DFT results

formula  space group  functional  remark  result
intermetallic Rh2AuBe3  P4/mmm  r2SCAN  -  ħω_p 6.08 eV; root-mean-square Fermi velocity 9.15 ×10⁵ m/s; electrical resistivity times electron MFP 12.7 ×10⁻¹⁶ Ω m²; lowest plasma frequency ωp 4.87 eV; maximum Drude plasma frequency 6.60 eV; ρ × λ (best axis) 10.5 ×10⁻¹⁶ Ω m²
Cu3MnCr8Se16 (copper manganese chromium selenide)  R3m  r2SCAN  metallic, and in good metals electrons carry most of the heat  B/G 2.75; longitudinal speed of sound 4.55 km/s; vt 2.25 km/s; average elastic wave velocity vm 2.53 km/s; Debye temperature 275 K; minimum lattice thermal conductivity 0.68 W/mK
Cs2SnVBr6  Fm-3m  r²SCAN+U+rVV10  -  E(VB) − E(VB−1) in the spin channel of the valence-band maximum 0.00 eV
MnSnO4  I-4m2  r²SCAN+U  -  calculated E_gap 0.00 eV
K2NaYI6 (potassium sodium yttrium iodide)  R3  r²SCAN+rVV10  -  average volume per atom 42.1 Å^3/atom
intermetallic La2Pt2Ag3  C2/m  r2SCAN  -  average imaginary part of the interband relative permittivity (800–2500 nm) 31
Cs2TlCeF6  Fm-3m  r²SCAN+U  -  average volume per atom 24.1 Å^3/atom
MnTl3Sb2Se6  C2/m  r²SCAN+rVV10  -  saturation magnetisation μ_0M_s 0.15 T; electron spin polarisation at εF 83 %